Calculated properties

According to rVV10, a sheet of Ga2TeSe [C2/m] (2 layers thick) has a cleaving energy of 0.32 J m-2.
At the DFT (PBEsol) level, a neutral Al-on-Ni antisite in NiAl5 [I4/mcm] (48-atom cell, Ni-rich) (remark: doubtful) shows a formation enthalpy of 3.08 eV.
According to DFT (r2SCAN), a sheet of GaSF [Pnnm] (4 layers thick) has an orientationally averaged effective hole mass (harmonic average) of 6.068 mₑ.
According to DFT (PBEsol), the (110) surface plane of Sc5CoAg4 [P4/mmm] (thickness t = 9.2 Å) has a density of states within about 0.2 eV of the Fermi energy of 0.929 states/eV per atom and a highest spin magnetic moment among all atomic sites of 0.000 Bohr magnetons.
According to hybrid DFT (HSE06), a neutral Ge_Zn center in lithium zinc orthogermanate [Pmn2_1] (32 atoms per supercell, pure elements as reference) (remark: doubtful: it includes the strain energy of another functional's geometry) has a formation enthalpy of 2.69 eV.
According to r2SCAN+rVV10, a neutral F vacancy in CdOsF6 [R-3] (32-atom cell) (remark: doubtful: differences from other cells or methods may come from unequal k-meshes, smearings or other settings) has a highest spin magnetic moment among all atomic sites of 1.780 Bohr magnetons.
According to r2SCAN+SOC, Al substituting for Ga in Ca3Pt4Ga4 [I-42m] (1 in 12) has a density of states within about 0.4 eV of the Fermi energy of 0.318 states/eV per atom.
At the DFT (r2SCAN) level, a (100) film of Au6AgIn2 (t ≈ 9 Å, outermost In atoms replaced with Cd) shows a workfunction of 4.39 eV.
At the TM level, a neutral Pd_Bi center in Pd5BiSe [P4/mmm] (28 atoms per supercell, pure elements as reference) (remark: doubtful: it includes the strain energy of another functional's geometry) shows a formation enthalpy of 1.38 eV.
At the DFT (r2SCAN) level, a neutral v_Si center (next to 2 Ir and 6 Ru) in Ru7IrSi8 [Fmmm] (32 atoms per supercell, pure elements as reference) shows a formation enthalpy of -0.51 eV.
According to TM, YAuSi [P-62m] (remark: doubtful: it includes the strain energy of another functional's geometry) has an E_form of -0.85 eV/atom.
According to BEEF-vdW, a neutral v_Zr center in CuZrBr6 [C2] (32 atoms per supercell, pure elements as reference) (remark: doubtful: it includes the strain energy of another functional's geometry) has a formation enthalpy of 8.61 eV.
At the r2SCAN+D3(BJ) level, In2GaAl3P6 [Pm] shows a computed largest gap near E_F of 1.805 eV and a computed E_LUMO − E_HOMO of 1.805 eV.
At the DFT (r2SCAN) level, the (110) surface of Ba3Mg4La [P4/mmm] (5.9 Å film) shows a surface energy σ of 0.49 J m-2.
At the PBEsol+DMFT level, a Fe_Mn center (site 2 of 4) in Mn13Si3 [Pm-3m] (substitution level 1/26) shows a largest long-lived d-shell local moment in the paramagnetic state of 2.504 Bohr magnetons and a maximum instantaneous local moment of a d shell of 2.906 Bohr magnetons.
At the DFT (PBEsol) level, a neutral v_Pd center (next to 10 Pd and 2 Pt) in PtPd8 [I4/mmm] (27-atom simulation cell, Pd-rich chemical potentials) shows a formation enthalpy of 1.49 eV.